First-principles data

formula & symmetry & system & theory & remark & result \\
\hline
ZnBeSi₂P₄ & I4̄ & In_Zn, on 1 of 5 sublattice sites & MACE-MPA-0 (machine-learned potential) & - & substitution energy 0.89 eV \\
Sc6O & P-31m & neutral O vacancy, 28-atom cell & WC & - & N(E) within ~0.4 eV of EF 1.501 states/eV per atom \\
(101̄0) Sn₃Ni₂RhSc₃ surface & P6̄2m & d_slab = 18.8 Å & HSE06 & doubtful: it includes the strain energy of another functional's geometry & surface energy σ 1.59 J m⁻² \\
Ni₂MgP₂ & I4/mmm & - & HSE06 & - & N(E) within ~0.4 eV of EF 0.301 states/eV per atom \\
(100) ZnPt₃Ti₂ surface & C2/m & d_slab = 4.1 Å & r2SCAN & - & calculated bandgap energy 0.00 eV \\
La2RuPd & Fm-3m & (110) surface, 10.1 Å film & HSE06 & doubtful: it includes the strain energy of another functional's geometry & surface energy σ 0.76 J m⁻² \\
(110) Al₅Ni surface & P4/mmm & d_slab = 9.9 Å & r2SCAN & - & surface energy σ 1.26 J m⁻² \\
(112̄0) CaRbCO₃F surface & P6̄m2 & d_slab = 5.1 Å & HSE06 & - & calculated bandgap energy 5.31 eV \\
Al₇Cu & P4/mmm & V_Al⁰ (site 1 of 4), 32 atoms per supercell & SG4 & - & N(E) within ~0.4 eV of EF 0.384 states/eV per atom \\
TaS₂ & R3̄m & - & r2SCAN+D3(BJ) & - & N(E) within ~0.4 eV of EF 0.459 states/eV per atom \\
diamond cubic Sn & - & Na_Sn, on 1 of 32 sublattice sites & HSE06 & - & N(E) within ~0.4 eV of EF 0.194 states/eV per atom \\
Ga₂Zn₃MgAu₂Ca₂ & C2 & - & PET-MAD-S 1.6 (machine-learned potential) & - & formation energy -0.50 eV per atom \\